[r2SCAN meta-GGA] Rh2As (Fm-3m): ΔE (rutile) = 501 meV per atom
[r2SCAN meta-GGA] V2GaN (10-10) surface (P6_3/mmc): WF = 3.9 eV
[r2SCAN meta-GGA] GdNi2P2 (I4/mmm), (102) surface: WF = 4.2 eV
[r²SCAN+rVV10] Cu3TaTe2Se2 (Cmm2): formation energy per atom = -0.4 eV/atom
[r2SCAN meta-GGA] BaTe3 (P-421m), (100) surface: valence band maximum below the vacuum level = 5.3 eV
[a fit to the RPA's screening (on r²SCAN's bands)] α-Zn2V2O7 (C2/c): range-separation parameter of the model dielectric function = 1.32 Å⁻¹
[r2SCAN meta-GGA] Au6Ga5 (Cm): V/N = 18 Å^3/atom
[PBEsol+DMFT at 300 K with a fixed double counting, paramagnetic] Mn2Fe5Al (P4/mmm), double counting: fixed, bands: pbesol, kelvin: 300: Eg (DMFT, paramagnetic) = 0.0 eV, largest long-lived local moment along one axis in paramagnetic DMFT = 2.82 Bohr magnetons, largest DMFT instantaneous on-site magnetic moment (z component) = 3.17 Bohr magnetons
[r2SCAN meta-GGA] MgNi2O4 (001) surface (I4_1/amd): valence band maximum below the vacuum level = 5.4 eV
[the RPA on the volume (on r²SCAN's orbitals)] Th2Pt4P3 (I-4m2): V_RPA = 18.43 Å^3/atom
[spin-polarised G0W0 from r²SCAN (with r²SCAN+U's spin-orbit coupling added)] YCrTeO6 (P-31c), start: r²SCAN: r2SCAN+G0W0 band gap with SOC = 4.32 eV, CBM exchange splitting Δex (G₀W₀/r²SCAN + SOC) = 0.00 eV, onset of unoccupied d states measured from the conduction band bottom (G0W0+SOC, r2SCAN starting point) = 0.33 eV
[r²SCAN+rVV10] CsBaBr3 (R3c): ρ = 3.73 g/cm^3, decomposition energy ΔEd (compound minus competing phases) = 85 meV per atom, crystal binding energy relative to isolated atoms = 3.77 eV/atom; vs observed: CsBaBr3 (phase not stated): density 3.8 g/cm³ (single crystal, Eu-doped)
[r2SCAN meta-GGA] Sr3MnTiO7 (I4mm): V/N = 12 Å^3/atom
[AFQMC on cohesion (with the RPA's size correction)] SrCaF4 (Cmc21): E_coh (AFQMC) = 5.255 eV/atom, relative correlation contribution to the cohesive energy = 23 %
[r2SCAN meta-GGA] Mn2FeAl3 (P4/mmm): magnetic moment = 0.5 μB/atom
[r2SCAN meta-GGA] YZr4N4 (001) surface (I4/m): WF = 2.4 eV
[r²SCAN+U] perovskite ErCrO3: G-modulus = 109 GPa, Young's modulus (Y) = 279 GPa
[r2SCAN meta-GGA] Tl2Te3 (C2/c): ρ = 7.56 g/cm^3, decomposition energy ΔEd (compound minus competing phases) = -6 meV per atom, crystal binding energy relative to isolated atoms = 2.43 eV/atom; vs observed: Tl2Te3 (monoclinic, Cc): density 7.988 g/cm³ (X-ray density, X-ray diffraction)
[r2SCAN meta-GGA] pyrite-type NiAs2 (100) surface, non-spin-polarized: surface energy γ = 0.8 J m-2
[r2SCAN meta-GGA] skutterudite NiSb3: V/N = 24 Å^3/atom
[r2SCAN meta-GGA] Sr3Rh4Pb13 (Pm-3n): G-modulus = 25 GPa, Young's modulus (Y) = 67 GPa
[r2SCAN meta-GGA] Zr2IrAl3 (P6_3/mmc): V/N = 17 Å^3/atom
[r2SCAN meta-GGA] Mn3Co3Ga2 (Pmmm): G-modulus = 58 GPa, Young's modulus (Y) = 146 GPa
[r2SCAN meta-GGA] K2CaBr4 (Pbam): G-modulus = 8 GPa, Young's modulus (Y) = 21 GPa